Calculated properties

* V in Im-3m, interstitial B, most stable site, B next to 6 V: r2SCAN (remark: run without spin, though r2SCAN would give the crystal moments; rough, from a coarse k-mesh) relaxation volume 8.9 Å³
* NbSi$_2$ in No. 180, vanadium-on-niobium substitution, rich limits from the elemental reference phases or the onset of spontaneous vacancy formation, neglecting secondary compound phases: optB86b-vdW on r2SCAN geometries (remark: not checked against measurements) defect formation energy of dissolved V, Nb-rich chemical potentials, bulk V reference 0.48 eV, defect formation energy of dissolved V, Si-rich chemical potentials, bulk V reference -1.11 eV
* reaction vtms* → Si(CH3)2(CHCH2)* + CH3* on Al/Cu-terminated η2-CuAl(001) (axes b < c < a), vtms: vinyltrimethylsilane, SiC5H12: optB88-vdW//rev-vdW-DF2 (remark: not checked against measurements) surface reaction energy ΔE, each adsorbate in its own cell -0.22 eV
* Dy$_2$O$_3$ in No. 206, chromium-on-dysprosium substitution (Cr$_{Dy}$), Wyckoff 8a site, 6-fold coordinated by O, mean neighbour distance 2.28 Å: HSE06 (remark: this method missed its lab check on levels) zero-phonon line (ZPL) for electron capture at q = +1 4.02 eV, lattice relaxation energy for electron capture by the +1 charge state 1.16 eV, average phonon energy ⟨ħω⟩ for electron trapping at a defect of charge +1 71 meV, Huang–Rhys factor (lower bound) for electron capture in the +1 charge state 16.4, classical NMP barrier (e⁻ capture, initial charge state +1) 1.75 eV, E$_{em}$ (radiative e⁻ capture, initial charge +1) 2.86 eV
* β-Si3N4(0001) with 6.0 NH2 and 6.0 NH per nm², reaction Si-N-H* + AlCl3 → Si-N-AlCl2* + HCl (next cycle's ligand exchange; following N-H* + SiCl4 → N-SiCl3* + HCl and then N-SiCl3* + NH3 → N-SiCl2(NH2)* + HCl and then N-SiCl2(NH2)* + NH3 → N-SiCl(NH2)2* + HCl and then N-SiCl(NH2)2* + NH3 → N-Si(NH2)3* + HCl; the grafted Si is bonded to one NH of the surface), 1.50 nm² cell: transition-state theory on RPBE//r2SCAN+rVV10 (remark: r2SCAN+rVV10 missed its lab check on barriers) base-10 log of the elementary-step rate constant, in s⁻¹, from the adsorbed initial state at 100 °C 1.1, base-10 log of the elementary-step rate constant, in s⁻¹, from the adsorbed initial state at 200 °C 3.5, base-10 log of the elementary-step rate constant, in s⁻¹, from the adsorbed initial state at 300 °C 5.0, base-10 log of the elementary-step rate constant, in s⁻¹, from the adsorbed initial state at 400 °C 6.1
* the aqueous cleavage of the Si-N bond of SiF3-NHSiH3 (a cluster model of silicon nitride) by water, 2 further explicit waters, in pure water, associative path: r2SCAN-D4/SMD//B3LYP-D4 (remark: this method missed its lab check) complexation free energy at 25 °C (reactant complex minus separated reactants) 17.0 kJ/mol, activation free energy from the separated reactants to the first transition state (Si–O bond formation) at 25 °C 21.5 kJ/mol, free energy of intermediate 1 (adduct) at 25 °C with respect to the separated reactants -0.2 kJ/mol, free energy of the second transition state (formation of the Si–O bond) relative to the isolated reactants at 25 °C 37.4 kJ/mol, ΔG(separated reactants → adduct Int2) at 25 °C 36.8 kJ/mol, Gibbs free energy change from the isolated reactants to the third transition state (coupled Si-O cleavage and H transfer) at 25 °C 36.3 kJ/mol
* monoclinic ZrO2 in P21/c, C on O's site next to Cl on O's site, charge +3, on the O site with 3 Zr at 2.05 to 2.16 Å: r2SCAN (remark: such values missed their lab check, which had only other elements) initial-state Zr 3d core-level binding energy shift relative to the pristine crystal for an atom 1.9 Å from the defect center 0.55 eV, initial-state Zr 3d core-level binding energy shift relative to the pristine crystal for an atom 2.3 Å from the defect center 0.78 eV, initial-state Zr 3d core-level binding energy shift relative to the pristine crystal for an atom 2.6 Å from the defect center 0.28 eV, initial-state Zr 3d core-level binding energy shift relative to the pristine crystal for an atom 3.4 Å from the defect center 0.75 eV, initial-state Zr 3d core-level binding energy shift relative to the pristine crystal for an atom 3.8 Å from the defect center 0.30 eV, initial-state Zr 3d core-level binding energy shift relative to the pristine crystal for an atom 4.4 Å from the defect center 0.58 eV
* hexagonal La$_2$O$_3$ in No. 164, nickel-on-lanthanum substitution (Ni$_{La}$), charge state -1, S = 1, approximately C_3v symmetry: r2SCAN on HSE06 geometries summed spin population Σρ(La) 0.01 electrons, summed spin population Σρ(Ni) 1.71 electrons, summed spin population Σρ(O) 0.28 electrons